Calculated properties

We ran HSE06 ΔSCF on r2SCAN geometries on F on O's site next to Ge on Zr's site in monoclinic ZrO2 (P21/c) (charge +1, on the O site with 3 Zr at 2.05 to 2.16 Å, atom: Zr with 6 O at 2.04 to 2.25 Å and 1 F at 2.20 Å, 2.2 Å from the defect) (remark: such values missed their lab check, which had only other elements) and found that its core-level Zr 3d binding-energy shift (relative to the perfect crystal) is 0.44 eV.